Simulation summary

Task: estimate the SevenNet-0 (machine-learned potential) result for InAlMgO₄ in R3m.
Answer: bulk modulus K 153 GPa

Task: estimate the DFT-PBE result for B2 TiCu in Pm-3m (on the lattice of TiRu).
Answer: bulk modulus K 131 GPa

Q: What does DFT-PBE give for ordered Si₀.₅Ge₀.₅ in Imm2?
A: The bulk modulus K is 75 GPa.

Q: What does SevenNet-0 (machine-learned potential) give for RbMnH₃ in Pm3̄m?
A: The bulk modulus K is 37 GPa.

Task: estimate the PET-OMAD-S (machine-learned potential) result for NbSiC₂ in P3m1 (P3m1 site ordering, fraction of unlike pairs = 38%).
Answer: bulk modulus K 194 GPa

Task: estimate the MACE-MPA-0+D3(BJ) (machine-learned potential) result for In₄TeSe₂S in P3m1.
Answer: bulk modulus K 25 GPa

Experiment gives unstrained CdTe (cubic, F-43m) a bulk modulus of 42.4 GPa (298 K).
Task: estimate the DFT-PBE result for cinnabar-type CdTe (at the lattice parameters of HgTe).
Answer: bulk modulus K 32 GPa

Q: What does WC give for rock-salt YN?
A: The bulk modulus K is 175 GPa.

Q: What does PET-OMat-S (machine-learned potential) give for Zr5C3Si2 in R-3m?
A: The bulk modulus K is 154 GPa.

Q: What does PET-OMAD-S (machine-learned potential) give for Sn₂Si₄CGe₅ in P1?
A: The bulk modulus K is 73 GPa.

Task: estimate the DFT-r2SCAN result for NbIr3 in Pm-3m.
Answer: bulk modulus K 340 GPa

Q: What does DFT-PBE give for SnSi7 in P-4m2?
A: The bulk modulus K is 79 GPa.

Task: estimate the DFT-r2SCAN result for Cd2MgTe3 in I-4m2.
Answer: bulk modulus K 39 GPa

Q: What does MACE-MPA-0 (machine-learned potential) give for ScNbN2Cl2 in P-6m2?
A: The bulk modulus K is 45 GPa.

Task: estimate the PET-OMat-S (machine-learned potential) result for HfMoC in P3m1.
Answer: bulk modulus K 198 GPa

Task: estimate the Stillinger-Weber (force field) result for Hg₈SSe₄Te₃ in P3m1.
Answer: bulk modulus K 48 GPa

Task: estimate the DFT-PBE result for HfNbC₂ in P4/mmm.
Answer: bulk modulus K 267 GPa

Q: What does DFT-PBEsol give for ordered Ta₀.₅Nb₀.₅Sb in Imm2?
A: The bulk modulus K is 143 GPa.

Q: What does rigid-ion Morse (force field) give for TiSi3O8 in P2/m?
A: The bulk modulus K is 287 GPa.

Task: estimate the DFT-PBE result for defect chalcopyrite CdGa₂S₄ in I4̄.
Answer: bulk modulus K 37 GPa

Q: What does PET-MAD-S 1.6 (machine-learned potential) give for YSc2In3N6 in P3m1?
A: The bulk modulus K is 181 GPa.

Q: What does PET-OMat-S (machine-learned potential) give for Zr2CoAg in Amm2?
A: The bulk modulus K is 110 GPa.

Task: estimate the PET-MAD-S 1.6 (machine-learned potential) result for Ba₂InVO₆ in P4/mmm.
Answer: bulk modulus K 143 GPa

Task: estimate the PET-MAD-S 1.6 (machine-learned potential) result for YAl₂N₃ in P3̄m1.
Answer: bulk modulus K 208 GPa